Formula  Symmetry  Case  measured  Method  Remark  Magnetization M [μ_B/atom]
intermetallic Fe4NiGa2  No. 166  -  -  PBEsol+SOC  -  1.19
titanium cobalt phosphide TiCo2P2  No. 139  on the lattice of ZrCo2P2  -  r²SCAN  -  0.29
Fe4GaAlN2  P-6m2  -  -  optPBE-vdW  -  0.09
CaTiSeO6  P-31m  -  -  GGA-PBEsol  -  0.06
Mn3NbZn8  P3m1  -  -  vdW-DF2  doubtful: the result may owe much to the strain of another method's geometry  0.65
Ru2Pt2PdMn2Ni  No. 12  on the lattice of Fe2Pt2PdMn2Ni  -  r2SCAN+rVV10  doubtful  0.52
Ag2CoSiTe4  No. 121  +0.8% biaxial strain in the (001) plane  -  HSE  -  0.37
manganese phosphide Mn4P3  No. 12  at 3 GPa  -  r²SCAN  -  1.39
SrRuO3 (SRO)  No. 74  +2% biaxial strain in the (010) plane, other dimensions held  unstrained SrRuO3 (Pnma): saturation moment per atom 0.32 μB  r²SCAN  -  0.40
lithium niobate-type TiFeO3  -  -  -  EV93  -  0.80
manganese silver gallium telluride MnAgGa2Te4  No. 121  -  -  GGA-PBEsol  -  0.52
NiGeS3  No. 162  -  -  HSE  -  0.20
intermetallic CoNi3  No. 187  +1% biaxial strain in the (0001) plane  unstrained Co0.25Ni0.75 (alloy, fcc, Fm-3m): saturation moment per atom 0.876 μB (298 K)  r²SCAN  -  1.03
LuMn2Ge2  I4/mmm  -  -  PBEsol+SOC  -  0.90
intermetallic Fe7Pd  No. 47  -  -  vdW-DF-C09  -  2.19
intermetallic Zr2CrMnFe2  No. 63  -  -  r²SCAN  doubtful  0.61